{"compound": "anatase TiO2", "space_group": "I41/amd", "system": "N_{O}-N_{O} associate, charge -1, spin 1/2, about C1 symmetry, nucleus: Ti with 5 O at 1.92 to 2.00 Å and 1 N at 1.97 Å, 1.97 Å from the atom with the most spin", "method": "HSE06 hybrid DFT", "remark": "this charge is never the stable one; the sign means little, as η is near 1", "⁴⁷Ti quadrupolar coupling constant [MHz]": -14.2, "nuclear quadrupole coupling asymmetry η": 0.95}